DFT results

Calculations on Ag substituting for Pt in Mo6IrPt [Pm-3] (1 in 4) with r2SCAN meta-GGA yield a N(E) within ~0.4 eV of EF of 0.997 states/eV per atom.
Calculations on Cd_Ni (site 1 of 3) in hexagonal Ca1 Hf1 Ni10 [P6/mmm, #191] (10% Cd doping) with DFT (PBE) yield a N(E) within ~0.4 eV of EF of 0.986 states/eV per atom, a spin polarization P close to the Fermi level of -20.40 % and a max. atomic spin moment ms of 0.253 μ_B.
Calculations on LaIrGe3 [I4mm] with r2SCAN meta-GGA yield a N(E) within ~0.4 eV of EF of 0.289 states/eV per atom.
With AM05, we obtain for orthorhombic Ge4 Ti1 V1 [F222, #22] a N(E) within ~0.4 eV of EF of 0.477 states/eV per atom.
With DFT-LDA, we obtain for 4Hc-tantalum diselenide (remark: doubtful) a N(E) within ~0.4 eV of EF of 0.647 states/eV per atom.
Calculations on monoclinic Hf1 N2 Ti1 [C2, #5] with DFT (PBE) yield a N(E) within ~0.4 eV of EF of 0.384 states/eV per atom.
Calculations on Co_Cu (12-fold site) in cuprostibite (dicopper antimonide) (-1.5% biaxial strain in the (001) plane, 1/16 doping) with DFT (PBE) yield a N(E) within ~0.4 eV of EF of 0.371 states/eV per atom and a spin polarization P close to the Fermi level of -7.30 %.
Calculations on Co3Ir6Ag2Cu [Pm] with DFT (PBE) yield a N(E) within ~0.4 eV of EF of 1.151 states/eV per atom, a spin polarization P close to the Fermi level of -0.44 % and a max. atomic spin moment ms of 1.403 μ_B.
With DFT (PBEsol), we obtain for V_Mo⁰ in trigonal Mo2 Nb1 [P3̄m1, #164] (supercell size: 27 atoms) a N(E) within ~0.4 eV of EF of 0.714 states/eV per atom.
Calculations on HfZrTi2Si8 [Cm] with r2SCAN meta-GGA yield a N(E) within ~0.4 eV of EF of 0.256 states/eV per atom.
With DFT (PBE), we obtain for Hf substituting for Sc in ScTaMo4 [F-43m] (1 in 4) a N(E) within ~0.4 eV of EF of 0.578 states/eV per atom.
Calculations on V_Hg⁰ in B2 LaHg (supercell size: 32 atoms) with r2SCAN+rVV10 (remark: doubtful) yield a N(E) within ~0.4 eV of EF of 1.089 states/eV per atom.